Computed values

When an O atom (bonded to 1 In and 3 Zn; to 2 In and 1 Zn without the defect; 3.42 Å from the defect) at interstitial H (charge -1; as a hydroxyl; nearest metals Ga at 2.5 Å, Zn at 2.7 Å, In at 3.0 Å, In at 3.2 Å and Zn at 3.6 Å) in amorphous InGaZnO4 is calculated with LAK on r²SCAN geometries (remark: such values missed their lab check; a learned potential made the glass; metals trap two of the electrons, and in HSE06 such forms are almost never as stable as charge +1; includes a lasting rearrangement of the glass), the electric quadrupole coupling constant C_Q of the O-17 nucleus is -1.80 MHz.
When an O atom (bonded to 2 In and 2 Ga; 3.36 Å from the defect) at an O vacancy (charge +2; the missing O was bonded to 3 Ga; nearest metals Ga at 1.9 Å, Ga at 1.9 Å, Ga at 2.4 Å, Zn at 2.7 Å and Zn at 3.1 Å) in amorphous In-Ga-Zn oxide (In:Ga:Zn = 1:3:2) is calculated with r2SCAN (remark: such values missed their lab check; a learned potential made the glass), the electric quadrupole coupling constant C_Q of the O-17 nucleus is 2.40 MHz and the EFG tensor asymmetry is 0.28.
We ran r2SCAN on an O atom (neighbours Zn at 1.99 Å (which has 4 O), In at 2.04 Å (4 O), In at 2.19 Å (6 O), In at 2.35 Å (6 O); 3.23 Å from the defect) at an O vacancy holding one H (charge +1; as H on metal; the missing O was bonded to 3 In and 1 Zn; nearest metals In at 2.0 Å, Zn at 2.5 Å, In at 2.6 Å, In at 2.8 Å and In at 3.0 Å) in amorphous In-Zn oxide (In:Zn = 5:1) (remark: such values missed their lab check; a learned potential made the glass) and found that its electric quadrupole coupling constant C_Q of the O-17 nucleus is -3.09 MHz and its EFG tensor asymmetry is 0.85.
When an O atom (neighbours Ga at 1.84 Å (which has 5 O), Ga at 1.84 Å (4 O), Ga at 2.07 Å (4 O); 2.46 Å from the defect) at an O vacancy holding one H (charge -1; as H on metal; the missing O was bonded to 3 Ga; nearest metals Ga at 1.5 Å, Ga at 1.7 Å, Ga at 1.9 Å, Ga at 3.3 Å and Ga at 3.5 Å) in a-GaZnO (Ga:Zn = 5:1) is calculated with LAK on r²SCAN geometries (remark: such values missed their lab check; a learned potential made the glass; metals trap two of the electrons, and in HSE06 such forms are almost never as stable as charge +1), the electric quadrupole coupling constant C_Q of the O-17 nucleus is 4.96 MHz and the EFG tensor asymmetry is 0.76.
When an O atom (bonded to 3 In and 1 Ga; to 2 In and 1 Ga without the defect; 2.68 Å from the defect) at interstitial H (charge -1; as H on metal; nearest metals In at 1.8 Å, Ga at 2.4 Å, In at 2.6 Å, In at 3.2 Å and Zn at 3.4 Å) in non-crystalline In–Ga–Zn oxide with [In]:[Ga]:[Zn] = 2:1:1 is calculated with r2SCAN (remark: such values missed their lab check; a learned potential made the glass; usually not the lowest form at this charge; includes a lasting rearrangement of the glass), the electric quadrupole coupling constant C_Q of the O-17 nucleus is 4.13 MHz and the EFG tensor asymmetry is 0.58.
We ran LAK on r²SCAN geometries on an O atom (bonded to 3 Ga; 3.57 Å from the defect) at interstitial H (charge +1; as a hydroxyl; nearest metals Ga at 2.3 Å, Zn at 2.3 Å, Ga at 2.4 Å, Ga at 2.6 Å and Zn at 2.8 Å) in a-GaZnO (Ga:Zn = 1:1) (remark: such values missed their lab check; a learned potential made the glass) and found that its electric quadrupole coupling constant C_Q of the O-17 nucleus is 5.77 MHz.
When an O atom (bonded to 2 In and 1 Zn at 2.06 to 2.12 Å) in non-crystalline In–Ga–Zn oxide with [In]:[Ga]:[Zn] = 2:1:2 (defect-free, quenched sample 1) is calculated with LAK on r²SCAN geometries (remark: such values missed their lab check; a learned potential made the glass), the electric quadrupole coupling constant C_Q of the O-17 nucleus is -2.73 MHz.
We ran HSE06 on r²SCAN geometries on an O atom (bonded to 2 In and 1 Ga; 3.26 Å from the defect) at interstitial H (charge -1; as a hydroxyl; nearest metals In at 2.4 Å, Zn at 2.6 Å, In at 2.8 Å, In at 2.8 Å and In at 3.1 Å) in non-crystalline In–Ga–Zn oxide with [In]:[Ga]:[Zn] = 4:1:1 (remark: such values missed their lab check; a learned potential made the glass; metals trap two of the electrons, and in HSE06 such forms are almost never as stable as charge +1; includes a lasting rearrangement of the glass; the sign means little, as η is near 1) and found that its electric quadrupole coupling constant C_Q of the O-17 nucleus is 5.13 MHz.